Rb2MnCl5 (space group Cmcm) was studied in r²SCAN+U+rVV10, where its calculated direct band gap equals 1.20 eV. Within HSEsol, Al2Se3 (aluminum selenide) (space group P61, No. 169) is found to have a calculated direct band gap of 2.89 eV, a density of 3.92 g cm⁻³ and an E_hull (compound itself excluded from the hull) of 30 meV atom⁻¹. Experiment gives Al2Se3 (wurtzite, P63mc) a band gap of 3.1 eV (298 K). Experiment gives Al2Se3 (α) a density of 3.91 g/cm³. AgF3 (space group C2/c) was studied in DFT (r2SCAN), where its calculated direct band gap equals 0.14 eV. Au1 Na1 S1 Se1 (space group Cm, No. 8) was studied in hybrid DFT (HSE06), where its calculated direct band gap equals 1.67 eV, its density equals 5.52 g cm⁻³ and its E_hull (compound itself excluded from the hull) equals 28 meV atom⁻¹. RbAlO2 (rubidium aluminate) (space group Fd-3m, No. 227) was studied in hybrid DFT (HSE06), where its calculated direct band gap equals 5.09 eV. Within DFT (r2SCAN), MnP2O6 (manganese(II) metaphosphate) (space group I-42m, No. 121) is found to have a calculated direct band gap of 4.24 eV. Cr2 Li3 O12 Os3 (space group R3, No. 146) was studied in DFT (r2SCAN), where its calculated direct band gap equals 0.84 eV. Within hybrid DFT (HSE06), K2CeCu2S4 (space group C2/m) is found to have a calculated direct band gap of 1.50 eV.